a-In–Ga–Zn–O with cation ratio In:Ga:Zn = 3:1:2, In atom (bonded to 6 O; 2.92 Å from the defect) at interstitial H (charge +1; as a hydroxyl; nearest metals In at 2.6 Å, In at 2.7 Å, In at 2.8 Å, Ga at 2.8 Å and In at 2.9 Å) by DFT-r2SCAN (remark: such values missed their lab check, which had only other elements; a learned potential made the glass) => quadrupole coupling constant C_Q of ¹¹⁵In 231 MHz, asymmetry ηQ of the quadrupole coupling tensor 0.44
a-SiO₂ with an OH site density of 4.1 sites/nm², reaction [C2F3O2]* + Mo(CO)6 → [C2F3O2]Mo(CO)5* + CO at a full inhibitor layer of CF3COOH (bound by CF3COOH + OH* → C2O2F3* + H2O; 3.4 per nm²), less one molecule per cell,, 1.45 nm² surface unit cell, gas-phase pressure of 10 Pa by transition-state theory on r2SCAN+rVV10 (remark: not checked against measurements; an unconfirmed saddle; one patch of a glass that a learned potential made; the slab has a lower form; with estimated vibrations) => log10 of the attempt frequency for reaction from the adsorbed state in s⁻¹ at 250 °C 13.0, log10[k(250 °C)/s⁻¹] for the adsorbed precursor state reacting -1.6
alpha-Al2O3 (space group R-3c), Zn on Al's site next to a vacancy of O, charge -1, atom: Zn with 4 O at 2.03 to 2.35 Å and 2 Al at 2.58 to 2.61 Å, part of the defect by DFT-r2SCAN => ground-state q_Bader(Zn) 0.09 e
gas-phase reaction Cu(P(CH3)3)(acac) → Cu(P(CH3)3) + acac, acac: acetylacetonate by a collision-limit estimate on ωB97M-V//PBE0-D3(BJ) with Lindemann falloff (remark: not checked against measurements) => log10 of an upper bound on the rate constant in s⁻¹ at 300 °C, in 100 Pa of N₂ -18.5
gaseous Sn(tfac)2, tfac: trifluoroacetylacetonato by PBE0-D3(BJ) => total dipole moment 0.07 D, energy of the highest occupied molecular orbital -7.43 eV, calculated HOMO-LUMO separation 5.33 eV, ZPE 470.4 kJ/mol, standard entropy S° at 298 K 650 J/(mol K), harmonic vibrational frequency of the most intense IR band 1682 cm-1
elementary step C₂H₂_ad → 2 CH_ad on Si-terminated NiSi₂(111) by RPBE//rev-vdW-DF2 (remark: a much lower path may exist) => Ea from the adsorbed reactant 2.03 eV, transition-state level on the energy profile, with the gas-phase reactant as zero 0.75 eV
antipolar Pbca Hf₀.₅Zr₀.₅O₂ co-doped with 6.25% Y and 6.25% Gd on the cation sublattice and charge-compensated by 3.12% vacancies on the O sublattice, relaxed lattice parameters and positions (zero stress), one Hf₁₄Zr₁₄Y₂Gd₂O₆₂ SQS, no configurational averaging by HSE06 on r2SCAN+rVV10 geometries (remark: not checked against measurements; 4f levels left out) => energy of the highest filled state with respect to the polar Pca2_1 phase's, with the anions as the alignment reference -0.06 eV, CBM position referenced to the CBM of the polar Pca21 phase, using anion alignment -0.02 eV
the gas-phase dissociation Se(iPr)Cl → Se(iPr) + Cl by CCSD(T)//ωB97X-D3(BJ) (remark: not checked against measurements) => bond dissociation energy (BDE) at 0 K 2.67 eV
a-Si₃N₄ with 4.3 NH₂/nm² and 4.3 NH/nm², inhibitor layer of phenol (bound by phenol → C6H5O* + H*, opening a bond of the surface), surface cell area 1.16 nm², 0.9 molecules nm⁻² by r2SCAN+rVV10 (remark: one patch of a glass that a learned potential made; sensitive to the site; the slab has a lower form) => slab E_HOMO (vacuum level = 0) -4.76 eV, lowest unoccupied eigenvalue of the slab, aligned to the vacuum level -0.99 eV
gaseous CdCl2, name: cadmium dichloride by binary-encounter-Bethe (BEB) theory on Hartree-Fock orbitals with an ωB97M-V threshold (remark: not checked against measurements) => Maxwellian electron-impact ionization rate coefficient at Te = 2 eV 1.8e-16 m³/s, Maxwellian electron-impact ionization rate coefficient at Te = 3 eV 1.8e-15 m³/s, Maxwellian electron-impact ionization rate coefficient at Te = 5 eV 1.3e-14 m³/s, Maxwellian electron-impact ionization rate coefficient at Te = 10 eV 7e-14 m³/s
In–P bond cleavage in In(OH)₂(H₂O)-PH₂ (InP cluster model) by acetic acid in aqueous solution, pathway with the entering group first bound to the metal, at 1 M etchant with 3 more explicit waters by LC-ωPBE-D3(BJ)/SMD//B3LYP-D4 (remark: this method missed its lab check; includes the metal's uptake of water; the metal may hold too few waters) => relative Gibbs energy of the pre-reactive complex (25 °C, separated reactants as zero) -16.1 kJ/mol, Gibbs energy of the first transition state relative to the separated reactants (2 In-O bonds form, 25 °C) 38.2 kJ/mol, ΔG(INT1) at 25 °C relative to separated reactants (scissile bond intact, incoming non-water ligand coordinated to the metal) -44.0 kJ/mol, Gibbs free energy of TS2 (3 H transfers) relative to the separated reactants at 25 °C 40.9 kJ/mol, G(INT2) − G(separated reactants) at 25 °C (bond intact, new non-aqua ligand on the metal) -11.4 kJ/mol, TS3 free energy vs. free reactants (In-O bond rupture, 25 °C) -4.2 kJ/mol
initially bare anatase TiO2(101), after replacing 2.6 O per nm² by 2 F each, reaction O(surface) + 2 HF(g) → 2 F(surface) + H2O(g), 1.16 nm² cell by r2SCAN+rVV10 (remark: not checked against measurements) => coverage-averaged reaction energy, 0 → this coverage -1.55 eV, mean reaction energy between 1.7 nm⁻² and this coverage -1.53 eV
amorphous In-Ga oxide (In:Ga = 1:1), O atom (bonded to 2 In and 2 Ga; 3.68 Å from the defect) at interstitial H (charge +1; as a hydroxyl; nearest metals Ga at 2.4 Å, Ga at 2.5 Å, In at 2.5 Å, In at 2.6 Å and Ga at 3.1 Å) by DFT-r2SCAN (remark: such values missed their lab check; a learned potential made the glass; the sign means little, as η is near 1) => ¹⁷O C_Q 2.45 MHz, asymmetry ηQ of the quadrupole coupling tensor 0.96
In₂O₃ bulk (space group Ia-3), etch reaction 1/2 In2O3(s) + 3 HCl(g) + 2 CO(g) → InCl3(CO)2(g) + 1.5 H2O(g) by r2SCAN+rVV10 => total reaction energy per atom removed -0.79 eV
gaseous RhS2, name: rhodium disulfide by ωB97M-V//ωB97X-D3(BJ) (remark: not checked against measurements; a ground state's spin is unsure; a species has a lower, rearranged form; spin-contaminated; lacks the spin-orbit correction) => IE_v 8.94 eV, EA_ad 2.92 eV
W (space group Im-3m), free-standing 1.27 nm diameter [100] nanowire, 25 atoms per repeat by PBEsol on rescaled r2SCAN geometries (remark: this method missed its lab check on elements' work functions) => electron work function 4.29 eV
a-In–Ga–Zn–O with cation ratio In:Ga:Zn = 1:3:6, In atom (bonded to 5 O at 2.06 to 2.19 Å), defect-free quenched configuration #4 by HSE06 on r2SCAN geometries (remark: such values missed their lab check, which had only other elements; a learned potential made the glass) => quadrupole coupling constant C_Q of ¹¹⁵In 213 MHz
the gas-phase oxidative addition Ni(PF3)3 + H2O → NiH(OH)(PF3)3 by ωB97X-D3(BJ) (remark: a species has a lower, rearranged form) => q(Ni) (Hirshfeld, product) -0.11 e
GaAs(110) surface carrying 11.8 adsorbed chlorine atoms per nm², with no adsorbates beforehand, simulation cell with a 1.35 nm² cross-section parallel to the surface by r2SCAN+rVV10 (remark: a rebuilt layer, which a real surface needn't reach; this method missed its lab check on level shifts) => vacuum-referenced valence-band maximum (VBM) of the slab -6.30 eV, slab EC relative to the vacuum level -5.19 eV
gas-phase reaction SiMe3(StBu) → SiMe3(SH) + Me2C=CH2 by ωB97M-V//PBE0-D3(BJ) (remark: not checked against measurements) => molar enthalpy of reaction, Δ_rH_m, at 298 K 65.7 kJ/mol, reaction free energy at 298 K and 1 bar 9 kJ/mol, reaction free energy at 500 K and 1 bar -30 kJ/mol, reaction free energy at 700 K and 1 bar -70 kJ/mol
M-phase (P21/c) HfO₂ (-101) film with 7 layers of metal ions and vacuum on both sides, before adsorption by r2SCAN+rVV10 (remark: not checked against measurements; the k-mesh can miss a band edge) => ionisation energy I (mean of top and bottom faces) 6.90 eV, EA (average of both surfaces) 2.36 eV, calculated E_gap (counting any surface states) 4.55 eV
gas-phase dissociative electron attachment e⁻ + Ta(NtBu)F → Ta(NtBu) + F⁻ by PBE0-D3(BJ)//ωB97X-D3(BJ) (remark: not checked against measurements) => 0 K thermochemical threshold energy 2.90 eV
bulk GaN (P63mc) in which beryllium occupies 6.25% of the gallium positions (impurity density 2.7×10²¹ cm⁻³), periodic neutral impurities, r2SCAN lattice of the undoped host, spin-orbit coupling neglected by DFT-r2SCAN (remark: not checked against measurements) => VBM position above EF in the charged, jellium-compensated undoped cell with the same hole count 0.266 eV
aqueous reaction HF + H14F2Si10 (SMILES F[Si]1(F)[SiH]2[SiH2][SiH]3[SiH2][SiH]([SiH2]2)[SiH2][SiH]1[SiH2]3) → H15F3Si10 (SMILES F[Si](F)(F)[SiH]1[SiH2][SiH]2[SiH2][SiH2][SiH2][SiH]([SiH2]2)[SiH2]1), 1 mol dm⁻³ in pure water, undissociated forms, no explicit solvent by ωB97M-V/C-PCM//B3LYP-D4 (remark: checked against only a few measurements) => Gibbs free energy of reaction at 25 °C -110.5 kJ/mol
adsorbate-free β-Ga₂O₃(010), reaction Ga* + Hacnac(g) → Ga(acnac)* + H* (on O) (acnac = 4-iminopent-2-en-2-olate) at a top Ga atom (originally bonded to 3 O), simulation cell with a 1.37 nm² cross-section parallel to the surface by RPBE//r2SCAN+rVV10 (remark: not checked against measurements; the surface is metastable, as it has a lower form) => energy change on ligand uptake -1.67 eV
lone Ru adatom on the Co-alloyed Mo(110) surface, with Co in 25% of top-layer sites by RPBE (remark: the same calculation in r2SCAN+rVV10 missed its lab check on metal adatoms; the added element's arrangement is assumed) => ΔE_ads from the free atom (negative = exothermic) -5.650 eV
BaPtIn2 (space group Cmcm), r2SCAN structure, axes a < c < b by r2SCAN + Boltzmann transport with a constant relaxation time (remark: this method missed its lab check on Hall coefficients for a constant mean free path; the mean Hall coefficient's sign depends on the scattering that is assumed) => low-field ordinary Hall constant at 295 K for a field applied along the a direction (positive if hole-like) -2.09 ×10⁻¹⁰ m³/C, low-field ordinary Hall constant at 295 K for a field applied along the b direction (positive if hole-like) 5.37 ×10⁻¹⁰ m³/C, ordinary Hall coefficient R0 in the low-field limit (T = 295 K, H ∥ c, negative for electrons) 1.24 ×10⁻¹⁰ m³/C, directionally averaged low-field Hall coefficient R0 at T = 295 K 1.51 ×10⁻¹⁰ m³/C
CH₂N* → HCN* + H* on the Al-terminated Al₃Ta(110) surface by optB88-vdW//rev-vdW-DF2 (remark: the same calculation in rev-vdW-DF2 missed its lab check) => Ea from the adsorbed reactant 1.58 eV
Ta at the Σ7 (21-30)[0001] symmetric tilt grain boundary in hcp Ru, most stable site, one solute atom per 0.61 nm² by DFT-r2SCAN => closest Ta-Ru separation at the solute atom 2.68 Å, net atomic charge of the Ta solute (Bader) 1.40 e, Hirshfeld magnetic moment on the Ta solute atom 0.00 μB, Voronoi cell volume of the Ta solute 17.0 Å^3
16-formula-unit rutile TiO₂ cell containing 1 Be in place of Ti and 1 more in interstitial positions, most stable of the configurations tested, unstressed C2/m structure by r2SCAN+rVV10 (remark: not checked against measurements; the rutile cell is partly reconstructed; the rutile cell can't hold a distortion that may lower it) => oxygen character of the valence-band-edge states 0.97, titanium character of the conduction-band-edge states 0.95, oxygen character of the conduction-band-edge states 0.05
Ca + W system (two neutral atoms in free space), collision: head-on, energy: CM frame, electronic state: lowest found by scalar-relativistic PBE0 (remark: not checked against measurements; lacks spin-orbit coupling, which matters here) => classical turning point at 1 eV 2.136 Å, classical turning point at 3 eV 1.870 Å, classical turning point at 10 eV 1.590 Å, classical turning point at 30 eV 1.353 Å, classical turning point at 100 eV 1.076 Å
gaseous TaHF3, name: trifluorohydridotantalum by B2GP-PLYP-D3(BJ)//ωB97X-D3(BJ) (remark: not checked against measurements) => IE_v 8.46 eV, IE_ad 7.61 eV, VEA 0.48 eV, EA_ad 1.22 eV, vertical detachment energy of the anion 2.02 eV